{"compound": "hexagonal TaN", "space_group": "#187", "system": "cleavage fracture on a (101̄0) plane decorated with F_N substitutional defects, WC-type structure, 2.95 F per nm² or 1 per 4 primitive surface cells, neutral cell, cleaved between planes 1.70 Å apart, N-terminated on one side and Ta-terminated on the other", "method": "r2SCAN meta-GGA", "remark": "not checked against measurements; r2SCAN probably overstates the clean faces' magnetism; the clean faces are a reconstruction, which may need heat to form", "E_seg per F atom (bulk → relaxed cleavage surface, negative values weaken cohesion) [eV]": -4.85, "relative change in relaxed W_sep vs. the pure crystal [%]": -55.0, "ideal work of separation to form two relaxed surfaces [J m-2]": 1.875}